## aqueous F⁻ association ([FeF$_2$(H$_2$O)$_4$] + F⁻ = [FeF$_3$(H$_2$O)$_2$]⁻ + 2 H$_2$O)
r2SCAN-D4/SMD//B3LYP-D4 with no outer waters results
remark: the same calculation in ωB97M-V/SMD missed its lab check; the method's mean absolute error on like measurements is 8.8 log units
binding constant expressed as log10 K at 25 °C: 8.1

## aqueous-phase ligand substitution [Zn(H$_2$O)$_6$]²⁺ + C$_6$H$_4$NO$_2$⁻ → [Zn(C$_6$H$_4$NO$_2$)(H$_2$O)$_4$]⁺ + 2 H$_2$O, ligand, in any protonation state: picolinate
PBE0-D3(BJ)/SMD//B3LYP-D4 with no outer waters results
remark: the same calculation in ωB97M-V/SMD missed its lab check; the method's mean absolute error on like measurements is 8.8 log units
binding constant expressed as log10 K at 25 °C: 12.3

## reaction [Cu(H$_2$O)$_4$]⁺ + CH$_4$N$_2$S ⇌ [Cu(CH$_4$N$_2$S)(H$_2$O)$_3$]⁺ + H$_2$O in aqueous solution, ligand, in any protonation state: thiourea
PBE0-D3(BJ)/SMD//B3LYP-D4 with 12 explicit outer waters results
remark: the same calculation in ωB97M-V/SMD missed its lab check; the method's mean absolute error on like measurements is 2.2 log units; a structure keeps a stray imaginary mode
binding constant expressed as log10 K at 25 °C: 8.3

## the aqueous equilibrium [RuF3(H2O)3] + F⁻ ⇌ [RuF4(H2O)2]⁻ + H2O
ωB97M-V/SMD//B3LYP-D4 with 12 explicit outer waters results
remark: this method missed its lab check; the method's mean absolute error on like measurements is 1.8 log units
binding constant expressed as log10 K at 25 °C: -1.0
ΔG° of reaction at 25 °C: 5.8 kJ mol⁻¹